With DFT-HSE06, we obtain for rhombohedral Cd<sub>5</sub>S<sub>2</sub>Se<sub>3</sub> in R3m, No. 160 a lowest optical phonon frequency at Γ (imaginary shown as negative) of 26.65 cm⁻¹. With SG4, we obtain for triclinic BeZnPb<sub>2</sub>Sb<sub>3</sub>P in P1, No. 1 a density of states N(E) averaged over approximately E<sub>F</sub> ± 0.2 eV of 0.147 states/eV per atom. With PET-OMAD-S (machine-learned potential), we obtain for tetragonal Li<sub>2</sub>Be<sub>2</sub>PBi in P4mm, No. 99 a lowest optical phonon frequency at Γ (imaginary shown as negative) of 87.33 cm⁻¹. With DFT-HSE06, we obtain for rhombohedral In<sub>3</sub>Al<sub>2</sub>AsSb<sub>4</sub> in R3m, No. 160 a formation energy from the elements of -0.27 eV per atom.